HSE06 on r²SCAN+rVV10 geometries gives Al,W-codoped polar orthorhombic ZrO2 (Pca2₁) with 6.25% Al and 3.12% W on the cation sites (all stresses relaxed to zero, one SQS model Zr29Al2WO64, homogeneous (not domain-wall) switching with polar and spacer layers swapped) a computed bandgap (at the transition state) of 4.11 eV.
RPBE//r²SCAN+rVV10 predicts that the removal of one surface atom as Nb(g) on niobium (110) surface, bare before adsorption, with 3.3 × 10¹⁴ I atoms/cm² adsorbed (periodic surface cell, 0.92 nm² in area) (remark: not checked against measurements; an upper bound) has a removal energy at the easiest site found, with any ligands taken from the surface of 7.34 eV.
PBEsol on HSE06 geometries predicts that a Zn_Al-H_i pair in sapphire (alumina) (charge +1, spin 1/2, about C1 symmetry, nucleus: O with 4 Al at 1.88 to 2.04 Å, 2.45 Å from the atom with the most spin) has a ¹⁷O A_iso of -13.1 MHz, an electron–nuclear dipolar coupling constant T for ¹⁷O (A∥ = A_iso + 2T) of -28.8 MHz, a ¹⁷O CQ of -1.31 MHz and a Voronoi spin population of the atom of 0.179 electrons.
r²SCAN molecular dynamics predicts that the recoil ejection of HfCl4 from the surface of reconstructed bare monoclinic HfO2(001) with O then replaced by 2 Cl at 5.7 per nm² (outward-normal kick to the whole HfCl4 group incl. shared ligands, 2 Hf-O and 3 Cl-Hf bonds to the surface, Hf 2.26 Å below the highest atom, 1.06 nm² cell, 0 K, one trajectory, 6.713 eV recoil) (remark: may be off, as the trajectory didn't conserve energy well) has a rise in potential energy 29.04 fs into the simulation of 1.71 eV, a rise in potential energy 62.04 fs into the simulation of 3.12 eV, a rise in potential energy 110.04 fs into the simulation of 4.31 eV, a rise in potential energy 188.04 fs into the simulation of 5.14 eV, a rise in potential energy 566.03 fs into the simulation of 4.42 eV and a rise in potential energy 707.02 fs into the simulation of 4.55 eV.
rev-vdW-DF2//r²SCAN+rVV10 predicts that the reaction O-H* + O-Ta(NtBu)(NMe2)2* → (O)2Ta(NtBu)(NMe2)* + HNMe2 (later ligand exchange; following O-H* + Ta(NtBu)(NMe2)3 → O-Ta(NtBu)(NMe2)2* + HNMe2; the grafted Ta is bonded to one O of the surface) on a-SiO2 slab with a surface OH concentration of 4.1 per nm² (simulation box cross-sectional area: 1.45 nm2) (remark: r2SCAN+rVV10 missed its lab check on barriers; may be largely strain; one patch of a glass that a learned potential made) has an activation energy of 0.36 eV, a reverse barrier from the adsorbed products of 0.74 eV and an overall Ea (max. rise from any state to a later state, incl. desorption) of 0.79 eV.
r2SCAN predicts that Pd in solid solution in zirconium diboride (P6/mmm, hexagonal) (element-rich limits at μi = μi(pure element) or where a vacancy formation energy reaches zero, other compounds neglected) (remark: not checked against measurements; may not be converged with the cell's size; this route is in doubt) has an equilibrium interstitial diffusion activation energy Q in the Zr-rich limit, measured from its lowest-energy site of 8.62 eV and an equilibrium interstitial diffusion activation energy Q in the B-rich limit, measured from its lowest-energy site of 9.03 eV.
RPBE predicts that pseudomorphic Nb/c-TaN(100) with a clean substrate surface (remark: the same calculation in r2SCAN+rVV10 missed its lab check on wetting; includes a change of the substrate itself; a soft, vacancy-free slab, unlike the real crystal) has a formation energy per atom of monolayer 3 relative to the unstrained bulk metal of 0.08 eV.
HSE06 (partly with r²SCAN force constants) + T-matrix and Boltzmann transport gives the point defect W_Si in 3C-silicon carbide (F-43m, cubic) (uncharged, 2 unpaired e⁻) (remark: the same calculation in r2SCAN missed its lab check; leaves out scattering by the defect's spin or reorientation; rough, as it's largely extrapolated to long waves; from a small supercell, whose images affect the defect strongly) a κL at room temperature with 1 × 10²¹ defects/cm³ of 48.3 W/m-K.
r2SCAN gives an In atom (with a share of the trapped electrons; neighbours O at 2.12, 2.14, 2.20, 2.24 and 2.36 Å; nearest metal Ga at 3.08 Å; 2.83 Å from the defect) at interstitial H (charge -1; as a hydroxyl; nearest metals In at 2.5 Å, Ga at 2.7 Å, In at 2.8 Å, In at 2.8 Å and Ga at 2.9 Å) in amorphous In-Ga oxide (In:Ga = 2:1) (remark: such values missed their lab check, which had only other elements; a learned potential made the glass; it may ionize in a larger cell; metals trap two of the electrons, and in HSE06 such forms are almost never as stable as charge +1; includes a lasting rearrangement of the glass) a ¹¹⁵In C_Q of 220 MHz and an asymmetry parameter η of the electric field gradient tensor of 0.75.
r2SCAN predicts that an O atom (bonded to 1 In and 3 Ga; to 1 In and 2 Ga without the defect; 2.33 Å from the defect) at interstitial H (charge -1; as H on metal; nearest metals Ga at 1.5 Å, Ga at 1.7 Å, Ga at 2.9 Å, In at 3.0 Å and In at 3.3 Å) in amorphous In-Ga oxide (In:Ga = 1:1) (remark: such values missed their lab check; a learned potential made the glass; usually not the lowest form at this charge) has a ¹⁷O quadrupole coupling constant (C_Q) of 5.12 MHz and an asymmetry parameter η of the electric field gradient tensor of 0.10.
ωB97M-V/C-PCM//B3LYP-D4 gives the aqueous cleavage of the Si-O bond of Si(OH)3-OAs(OH)2 (a cluster model of arsenic-doped oxide) by water (helped by NH3) (with 3 extra explicit water molecules and 1 M etchant, via an associative route) (remark: this method missed its lab check) a Gibbs free energy of association of the separated reactants into the reactant complex at 25 °C of 6.6 kJ mol⁻¹, a free energy of TS1 (Si–O formation with H transfer) relative to the isolated reactants at 25 °C of 53.7 kJ mol⁻¹, a relative Gibbs energy of the intermediate adduct (25 °C, separated reactants taken as zero) of 35.6 kJ mol⁻¹, a ΔG‡(TS2) with respect to the separated reactants for Si–O bond scission at 25 °C of 53.5 kJ mol⁻¹ and a product-complex free energy at 25 °C, referenced to the free reactants of 14.2 kJ mol⁻¹.
RPBE//rev-vdW-DF2 predicts that AlH(CH3)2(ads) → Al(CH3)2(ads) + H(ads) on Al-terminated Al3Ti(110), N(CH3)2-precovered at 3.6 nm⁻² (slab area 1.4 × 10⁻¹⁴ cm² per cell) (remark: the layer rearranges into a higher form than its reference, and a lower one may exist; an adsorbed state may be short-lived; only an estimate, as no saddle converged) has an activation barrier for the back reaction starting from separately adsorbed products of 0.10 eV.
ωB97M-V/SMD//B3LYP-D4 gives aqueous H2SO5 oxidation of the Ge–H bond in the SiGe model cluster GeH(SiH3)2–H (3 extra explicit H2O, preassociated etchant at 1 mol/L, concerted oxidation) (remark: this method missed its lab check; B3LYP-D4 and ωB97M-V disagree, so the saddle may be misplaced; probably too high, as this functional overestimates saddles with a long O-O bond; ωB97M-V's barriers for Ge and SiGe are far above those from measured etch rates) a ΔE‡_elec(gas) contribution to ΔG‡ (25 °C) of 87.5 kJ mol⁻¹, a continuum solvation correction ΔΔG_solv to the free-energy barrier at 25 °C of -4.6 kJ mol⁻¹, a contribution of the zero-point energy change to the free energy of activation at 25 °C of -3.0 kJ mol⁻¹, a ΔH‡_thermal (25 °C, excl. ZPE) of 2.4 kJ mol⁻¹ and a −TΔS contribution to ΔG‡ at 25 °C of 47.3 kJ mol⁻¹.
HSE06 ΔSCF on r²SCAN+rVV10 geometries gives a surface Zr atom (bonded to 6 O, and to O of the adsorbate; 1.1 Å below the adsorbate-free surface's top heavy atom) beside reacted SOCl2 (split into ClOS (on O and Zr) and Cl (on Zr)) on bare (-111) surface of monoclinic ZrO2 (surface coverage 0.75 nm⁻²) (remark: its lab check passed, but had no case like this; other products may be lower; less sure for a transition metal in a compound) a ΔEB(Zr 3d5/2) relative to the substrate line of 0.22 eV.
r²SCAN+rVV10 gives rock salt AlN with Li on 16.7% of the cation sites and P on 16.7% of the cation sites (stress-free, one quasi-random Al32Li8P8N48 cell) (remark: not checked against measurements) an a-axis lattice parameter of 4.066 Å.
r²SCAN+rVV10 gives wurtzite GaN with 8.33% Mg and 8.33% Si on the cation sublattice ((0001) film, +2% biaxial strain, one Ga40Mg4Si4N48 SQS, single-domain) (remark: not checked against measurements) a piezoelectric tensor element e33 of 1.08 C/m², a piezoelectric tensor element e31 of -0.25 C/m², a piezoelectric tensor element e15 of -0.19 C/m² and an e31,f of -0.54 C/m².